{"formula": "IrPt4", "sg": "I4/m", "case": "(001) surface, 7.9 Å film", "xc": "PW91", "workfunction [eV]": 5.71}
{"formula": "Fe2As (diiron arsenide)", "sg": "P4/nmm", "case": "(100) slab, 8.9 Å film", "xc": "GGA-PBEsol", "workfunction [eV]": 4.66}
{"formula": "WMo2(100) surface", "sg": "Fmmm", "case": "6.3 Å film", "xc": "WC", "workfunction [eV]": 3.62}
{"formula": "ordered W0.5Mo0.5O3", "sg": "Amm2", "case": "sheet, 3 layers", "xc": "GGA-PBE", "remark": "doubtful", "workfunction [eV]": 7.88}
{"formula": "MgCu", "sg": "P4mm", "case": "(110) surface, 6.6 Å film", "xc": "GGA-PBEsol", "workfunction [eV]": 3.95}
{"formula": "GeSb2Se4", "case": "As substituting for Se (next to 3 Sb) in a sheet, under +2.4% of biaxial strain in its plane, 25% As", "xc": "rev-vdW-DF2", "remark": "doubtful", "workfunction [eV]": 5.95}
{"formula": "TaS2 (tantalum disulphide)", "case": "Sb-for-Ta substitution in a sheet, 1 in 12", "xc": "GGA-PBE", "workfunction [eV]": 5.22}
{"formula": "CoPd", "case": "(001) film, about 9 Å thick ({311} on the underlying cubic axes)", "xc": "DFT-LDA", "workfunction [eV]": 5.18}
{"formula": "PdNi", "sg": "R-3m", "case": "(10-10) surface, 6.1 Å film", "xc": "DFT-LDA", "workfunction [eV]": 5.14}
{"formula": "TaTiSi2", "case": "(010) film, about 10 Å thick (on the ordered crystal's own axes)", "xc": "GGA-PBEsol", "workfunction [eV]": 4.24}
{"formula": "RuAl2(100) surface", "sg": "I4/mmm", "case": "9.5 Å film", "xc": "TPSS", "workfunction [eV]": 4.24}
{"formula": "Cu5Al", "sg": "P2/m", "case": "(001) surface, 6.3 Å film", "xc": "GGA-PBE", "workfunction [eV]": 4.83}
{"formula": "B20 NiSi", "sg": "P213", "case": "(001) surface, 6.7 Å film", "xc": "GGA-PBEsol", "workfunction [eV]": 4.67, "observed": "NiSi (Pnma): work function = 4.84 eV (approximate value)"}
{"formula": "TiSi (titanium monosilicide)", "sg": "Cmmm", "case": "(100) slab, 3.6 Å film", "xc": "DFT-LDA", "workfunction [eV]": 3.90}
{"formula": "Y2Ni2Ge", "case": "(100) film, about 8 Å thick (on the ordered crystal's own axes)", "xc": "DFT-LDA", "workfunction [eV]": 3.76}
{"formula": "PtAgCu3(11-20) surface", "sg": "R3m", "case": "6.8 Å film", "xc": "AM05", "workfunction [eV]": 4.22}